Calculated properties

1. monoclinic CuScSnS₃ (P2₁/m, no. 11): DFT-r2SCAN elastic stiffness constant C11 100 GPa, elastic stiffness constant C12 18.8 GPa, elastic stiffness constant C13 30.4 GPa, elastic stiffness constant C22 109 GPa, elastic stiffness constant C23 28.2 GPa, elastic stiffness constant C33 83.8 GPa
2. monoclinic MnSnS₄ (P2/m, no. 10): r2SCAN+rVV10 valence band DOS mass 3.5 mₑ, VB effective density of states at 300 K 1.7e+20 cm^-3, VB1–VB2 splitting in the spin channel of the VBM 0.06 eV
3. orthorhombic Ca₃Pt₃Al (Cmcm, no. 63): DFT-r2SCAN R(450 nm) 37 %, R(550 nm) 47 %, R(633 nm) 58 %, R(650 nm) 61 %
4. monoclinic Ba₅Cd₂As₄O₂ (C2/m, no. 12): r2SCAN+rVV10 formation enthalpy -1.6 eV/atom
5. La8Ir3 (R-3): DFT-r2SCAN R(450 nm) 41 %, R(550 nm) 48 %, R(633 nm) 56 %, R(650 nm) 57 %
6. tetragonal Ca₃Rh₂Cu (P4/mmm, no. 123): DFT-r2SCAN real dielectric function ε_1(633 nm) -11, imaginary part of the relative permittivity at 633 nm 12
7. monoclinic K₃Ho₂ErSe₆ (C2/m, no. 12): r2SCAN+rVV10 shifted to the HSE06 gap n_∞ 2.28, electronic part of the relative permittivity (ε_el) 5.18, real refractive index (589 nm) 2.41, zero-frequency electronic birefringence Δn(0) 0.121, birefringence at 589 nm 0.165, V-number 12
8. Ca2RuIrO6 (C2/m): DFT-r2SCAN average volume per atom 11 Å^3/atom
9. HfRhAu2 (Cmcm): DFT-r2SCAN colour parameter L* 79, colour parameter a* -3, b* (CIELAB color) -1, CIE 1976 a,b chroma 3
10. La2Pt8B (Amm2): DFT-r2SCAN D(E_F) 0.31 per eV per atom
11. rhombohedral Ba₃Te₂ (R3̄m, no. 166): r2SCAN+rVV10 ε″ (interband, 3 eV) 3.5, ε″ (interband, 5 eV) 5.6
12. orthorhombic HfPtSi₂ (Cmcm, no. 63): DFT-r2SCAN colour parameter L* 79, colour parameter a* 2, b* (CIELAB color) 7, CIE 1976 a,b chroma 7